Computed values

Zn2SnSiAs4 (I-4); DFT-HSE06; formation energy per atom -0.27 eV/atom
NbTaWMo (Cmm2); r2SCAN+SOC; formation energy per atom -0.07 eV/atom
TiTaCd$_{2}$ intermetallic (P4/mmm); MACE-MPA-0 (machine-learned potential); formation energy per atom 0.18 eV/atom
CdZn5STe2Se3 (Cm); DFT-HSE06; formation energy per atom -0.75 eV/atom